DFT results

A freestanding sheet of BiBr2P2V [Pm] (number of layers: 1) was studied in PBE+D3(BJ), where its heat of formation equals -0.2 eV/atom. MoSe4W [Pmmn] was studied in r2SCAN+rVV10 (remark: doubtful: it includes the strain energy of another functional's geometry), where its heat of formation equals -0.7 eV/atom. Within optB88-vdW, Co4C [Pm-3m] (remark: doubtful: it includes the strain energy of another functional's geometry) is found to have a heat of formation of 0.2 eV/atom. MgO2Zn [P3m1] was studied in SevenNet-l3i5+D3(BJ) (machine-learned potential), where its heat of formation equals -2.1 eV/atom. Within PBE+D3, BiNa3O4 [P2/c] (remark: doubtful: it includes the strain energy of another functional's geometry) is found to have a heat of formation of -1.4 eV/atom. Measurements on it find a formation enthalpy of -288 kcal/mol, or -1.56 eV/atom (298 K). Within LDA, Cd2S2SeZn [P3m1] (remark: doubtful: it includes the strain energy of another functional's geometry) is found to have a heat of formation of -0.6 eV/atom. Within PBEsol, PtS3Se3Sn3Te2 [Pm] is found to have a heat of formation of -0.3 eV/atom. BrF2NTi2 [Pmmm] was studied in PBE (remark: doubtful: it includes the strain energy of another functional's geometry), where its heat of formation equals -2.2 eV/atom. Within LDA, Ba3O9TiZr2 [P-3m1] (remark: doubtful: it includes the strain energy of another functional's geometry) is found to have a heat of formation of -3.6 eV/atom. Li5Mg [P-62m] was studied in PBE (remark: doubtful: it includes the strain energy of another functional's geometry), where its heat of formation equals 0.0 eV/atom. Within PBE, a sheet of ZrSnN2Cl2 [C2/m] (1 layer) (remark: doubtful: it includes the strain energy of another functional's geometry) is found to have a heat of formation of -1.0 eV/atom. Within PET-MAD-S 1.6 (machine-learned potential), AuGa [Pnma] is found to have a heat of formation of -0.2 eV/atom.